First-principles data

YRb2F5 (Pnma, no. 62) by r2SCAN -> hole effective mass along [010] 12 m_e, c-axis hole effective mass 15 m_e, effective hole mass parallel to a 28 m_e
Fe4HfB (P6/mmm, no. 191) by r2SCAN -> C_abs/V of a small sphere in water (400–700 nm) 14 μm²/μm³, C_abs/V of a small sphere in water (700–1350 nm) 4.4 μm²/μm³
CoVAsO6 (P-31c) by HSE06 -> maximum absolute local magnetic moment on Co (atomic-sphere integration) 2.67 μ_B
KTlZrF6 (P-31c) by r2SCAN shifted to the HSE06 gap -> n_⊥c (λ = 589 nm) 1.55, refractive index along the c axis at 589 nm 1.54